## thermal atomic layer deposition of NiSi on the Ni/Si-terminated (111) surface of NiSi by sequential exposure to Ni(tmeda)Cl2 and SiH2Cl2, doses: 10 Pa for 2 s then 100 Pa for 10 s, with 5 s purges, tmeda: tetramethylethylenediamine
a mean-field microkinetic model on rev-vdW-DF2 (worse than guessing on published processes) results
remark: this model missed its lab check; growth from the precursor alone may be false; the model has no sink for the precursor's carbon, so any that stays limits growth; some by-products' volatility is assumed; self-limited growth, off the film's composition; the cycles swing, perhaps falsely, and their mean is taken
net GPC (Ni, 200 °C): 0.26 atoms/nm²
net GPC (Si, 200 °C): 0.094 atoms/nm²